DFT results

r2SCAN+rVV10 predicts that Ti3AuSb5 (Pnma) (remark: the magnetic order is undecided) has a magnetization M of 0.00 μB/atom.

the RPA on the spins' coupling (on r2SCAN+U's orbitals) predicts that Fe9F31 (R3) has a RPA energy gain of ferromagnetic over antiparallel alignment of -100 meV per magnetic atom.

r2SCAN+rVV10 gives Sb4Se3S3 (P21/m) a magnetization M of 0.00 μB/atom.

r2SCAN gives LaAlZrO5 (C2) an E_form of -3.59 eV per atom.

HSE06 gives MoF6·H2O (Cm) a theoretical smallest direct band-gap energy Eg,dir of 4.93 eV.

PBEsol+DMFT at 600 K with a fixed double counting, paramagnetic predicts that Nb3CrSb8 (Pm) (double counting: fixed, bands: pbesol, kelvin: 600) has a paramagnetic DMFT band gap of 0.0 eV, a maximum persistent local magnetic moment along one axis in the paramagnetic state (DMFT) of 2.62 μB and a maximum DMFT instantaneous local moment √⟨m_z²⟩ of 3.17 μB.

r2SCAN gives MnCr2VTe6 (R-3) a magnetocrystalline anisotropy field from self-consistent r2SCAN calculations of 16.9 T, a dimensionless magnetic hardness calculated self-consistently with r²SCAN of 3.94, an upper bound on the magnetic energy product calculated self-consistently with r²SCAN of 59 kJ/m³ and a r²SCAN-calculated μ_0M_s of 0.54 T.

r2SCAN+U predicts that Y2CuO4 (I4/mmm) has an atomic volume of 12.3 Å3/atom.

r2SCAN gives Ti2Se (P4/nmm) (remark: the magnetic order is undecided) a magnetization M of 0.34 μB/atom.

r2SCAN+U gives FeSc3O6 (C2/c) a largest local moment of 4.03 μB, a saturation magnetization of 0.00 T and an energy of the lowest non-ferromagnetic order relative to the ferromagnetic state of -51 meV per magnetic atom.

r2SCAN predicts that Sc3Ni4Pd8In (I4/mmm) has a bulk modulus B0 of 160 GPa.

r2SCAN gives LuFe2Zn4 (I4/mmm) an atomic volume of 14.8 Å3/atom.